DFT results

According to r2SCAN, the Co_Ni defect in NiRh2LaB (P2/m) (on 1 of 6 sublattice sites) has a ΔE_sub of 0.5 eV.